Simulation summary

| Formula | Theory | Remark | Atomic adsorption energy at the ascending step edge, relative to the free atom (negative if bound) [eV] |
|---|---|---|---|
| single Al adatom at an Ag-substituted A-type step of Al(111), with every second edge atom replaced by Ag | RPBE | the same calculation in r2SCAN+rVV10 missed its lab check on metal adatoms; the adatom is metastable, as it's lower once it enters or rearranges the surface; the added element's arrangement is assumed | -2.977 |
| single Ni adatom at a square-microfacet (A-type) step on the Mg(0001) surface | r2SCAN+rVV10 | this method missed its lab check on metal adatoms; the adatom is metastable, as it's lower once it enters or rearranges the surface | -3.858 |
| a single Ag adatom at a B step (with a triangular microfacet) of Ti(0001) | RPBE | the same calculation in r2SCAN+rVV10 missed its lab check on metal adatoms | -2.603 |
| isolated Ag adatom at the B-type step (triangular microfacet) on Ir(111) | RPBE | the same calculation in r2SCAN+rVV10 missed its lab check on metal adatoms | -2.396 |
| single Nb adatom at a square-microfacet (A-type) step on the Pt(111) surface | RPBE | the same calculation in r2SCAN+rVV10 missed its lab check on metal adatoms; the adatom is metastable, as it's lower once it enters or rearranges the surface | -7.722 |
| single Mn adatom at a close-packed step of V(110) | RPBE | the same calculation in r2SCAN+rVV10 missed its lab check on metal adatoms; the program warned about an electronic state; functionals disagree on its spin | -3.347 |
| single Ag adatom at a square-microfacet (A-type) step on the Cu(111) surface | r2SCAN+rVV10 | this method missed its lab check on metal adatoms | -3.227 |
| single Sb adatom at a square-microfacet (A-type) step on the Pd(111) surface | RPBE | not checked against measurements; the slab's magnetism may be an artefact | -4.629 |
| isolated Pt adatom at the B-type step (triangular microfacet) on Os(0001) | GGA-PBEsol | the same calculation in r2SCAN+rVV10 missed its lab check on metal adatoms | -6.806 |
| single Sb adatom at a square-microfacet (A-type) step on the Ag(111) surface | GGA-PBEsol | not checked against measurements | -3.915 |
| single Sb adatom at a square-microfacet (A-type) step on the Au(111) surface | r2SCAN+rVV10 | not checked against measurements | -3.916 |
| single Al adatom at a close-packed step of Ta(110) | r2SCAN+rVV10 | this method missed its lab check on metal adatoms; the slab's magnetism may be an artefact | -4.792 |